crystal & symmetry & system & theory & remark & electron band mass [m_e] \\
\hline
In$_2$Ga$_3$BN$_6$ & P3m1 & - & RPBE & - & 0.15 \\
Mg$_2$Cd$_2$Zn$_3$Se$_7$ & R3m & - & RPBE & - & 0.12 \\
ordered Mg$_{0.5}$Zn$_{0.5}$Sc$_2$O$_4$ & F$\bar{4}$3m & uniaxial [001] strain of +2.4% & r2SCAN & - & 0.61 \\
SrCa3Zn2N4 & Amm2 & +1.5% biaxial strain in the (001) plane & PBEsol & - & 1.32 \\
antifluorite Rb2Te & Fm-3m & - & PBE & - & 0.30 \\
Al4P3As & I-42m & +1% biaxial strain in the (001) plane & PBEsol & doubtful & 0.30 \\
ordered InTe$_{0.25}$Se$_{0.25}$S$_{0.5}$ & P3m1 & - & r²SCAN+D3(BJ) & - & 0.14 \\
SrHfO$_3$ & P6$_3$/mmc & using the SrTiO$_3$ cell parameters & AM05 & - & 0.48 \\